Simulation summary

We ran r2SCAN on Cu substituting for Mo at the (103)[010] symmetric tilt grain boundary in C11b MoSi2 (substituting on the most open Mo site, one solute atom per 0.99 nm²) (remark: not checked against measurements) and found that its impurity segregation energy with respect to a substitutional lattice site in bulk MoSi2 (negative if bound) is -0.67 eV.
When As substituting for Si at the metastable coincidence interface between tetragonal MoSi2(110) and O-terminated α-quartz SiO2(0001) (solute occupying an Si site 0.8 Å from the interface plane, one per 1.59 nm², surface cells matched 9:7, rotated by 19°, SiO2 strained 4.4% and 4%) is calculated with r2SCAN (remark: not checked against measurements; an idealized interface, with no sites tried inside the SiO2; the partner has distorted; the clean interface may be only metastable; may not be fully relaxed; the host has moments that may be an artifact), the impurity segregation energy with respect to a substitutional lattice site in bulk MoSi2 (negative if bound) is -0.80 eV.
We ran r2SCAN on Mn substituting for Si at the tetragonal MoSi2(110)/Ta-terminated WC-type TaN(0001) coincidence interface (solute occupying an Si site 1.0 Å from the interface plane, one per 0.71 nm², surface cells matched 4:9, rotated by 0.1°, TaN strained 2.8% and 2.5%) (remark: not checked against measurements; an idealized interface, with no sites tried inside the TaN) and found that its impurity segregation energy with respect to a substitutional lattice site in bulk MoSi2 (negative if bound) is -1.11 eV.